Computed values

PET-OMat-S+D3(BJ) (machine-learned potential) run on InAl7As5Sb3 (R3m) (remark: without LO-TO splitting) finished: top optical phonon = 372 cm-1
LDA run on Ba2AgP (R-3m) finished: elastic Debye temperature = 169.8 K
rVV10 run on monoclinic MoTeS4 (P2/m) finished: volume = 22.7 Å³/atom
LC-ωPBE run on trigonal ordered Ba0.5Sr0.5CaOS (P3m1) finished: calculated smallest direct gap = 9.308 eV